We ran DFT (r2SCAN) on Lu2MgTe4 (Fd-3m) and found that its G-modulus is 17 GPa and its E is 45 GPa. We ran r²SCAN+rVV10 on ScSb3Te6 (R-3m) and found that its G-modulus is 19 GPa and its E is 47 GPa. When tetragonal lead tellurite is calculated with r²SCAN+rVV10, the G-modulus is 25 GPa and the E is 64 GPa. When Sc2ZrOs2Cd (P4/mmm) is calculated with DFT (r2SCAN), the G-modulus is 67 GPa and the E is 170 GPa. We ran DFT (r2SCAN) on Lu2PdSi3 (Pmm2) and found that its G-modulus is 60 GPa and its E is 153 GPa. We ran DFT-PBEsol on YTaGe (P4/nmm) and found that its G-modulus is 48 GPa and its E is 125 GPa. When Ag2HgSe2 (C2/m) is calculated with r²SCAN+rVV10, the G-modulus is 11 GPa and the E is 30 GPa. We ran DFT (r2SCAN) on OPdY3 (Pnma) and found that its G-modulus is 40 GPa and its E is 105 GPa. We ran r²SCAN+rVV10 on indium(III) telluride (In2Te3) (Cc) and found that its G-modulus is 14 GPa and its E is 34 GPa. We ran DFT (r2SCAN) on CaFe2O4 (Pnma) and found that its G-modulus is 92 GPa and its E is 235 GPa. When cesium hexafluoronickelate(IV) (Cs2NiF6) (Fm-3m) is calculated with DFT (r2SCAN), the G-modulus is 8 GPa and the E is 20 GPa. We ran DFT (r2SCAN) on Tc4Ti3U (Pmmm) and found that its G-modulus is 65 GPa and its E is 177 GPa.